DFT results

Task: estimate the DFT (PBEsol) result for cubic CrMn₂Ni (space group #225) (remark: doubtful).
Answer: formation energy per atom 0.06 eV atom⁻¹

Q: What does DFT (PBEsol) give for orthorhombic ordered Hg₀.₂₅Mg₀.₇₅S₀.₅Se₀.₅ (space group #25)?
A: The formation energy per atom is -1.03 eV atom⁻¹.

Task: estimate the r2SCAN+rVV10 result for trigonal Pt₃MoSe₂Te₆ (space group #156).
Answer: formation energy per atom -0.10 eV atom⁻¹

Task: estimate the MACE-MPA-0 (machine-learned potential) result for monoclinic Rb₄RuO₄ (space group #12).
Answer: formation energy per atom -1.30 eV atom⁻¹

Q: What does SevenNet-0 (machine-learned potential) give for trigonal Sr₂PdPtO₆ (space group #149)?
A: The formation energy per atom is -1.46 eV atom⁻¹.

Q: What does RPA@r2SCAN give for tetragonal MoIr (space group #123)?
A: The formation energy per atom is -0.31 eV atom⁻¹.

Task: estimate the DFT (PBEsol) result for tetragonal CuAgHgSiTe₄ (space group #82).
Answer: formation energy per atom -0.07 eV atom⁻¹

Q: What does vdW-DF3-opt1 give for rhombohedral CaMgPCl (space group #166)?
A: The formation energy per atom is -1.64 eV atom⁻¹.

Q: What does DFT-LDA give for tetragonal ordered Ba₀.₅Ca₀.₅Si₂ (space group #119)?
A: The formation energy per atom is -0.41 eV atom⁻¹.

Task: estimate the optB86b-vdW result for W2Ti2GeSi7 (space group P4mm).
Answer: formation energy per atom -0.32 eV atom⁻¹

Task: estimate the DFT-LDA result for orthorhombic iron tetraboride (remark: doubtful: it includes the strain energy of another functional's geometry).
Answer: formation energy per atom -0.23 eV atom⁻¹

Task: estimate the DFT-LDA result for rhombohedral CsSrP (space group #166) (remark: doubtful: it includes the strain energy of another functional's geometry).
Answer: formation energy per atom -0.50 eV atom⁻¹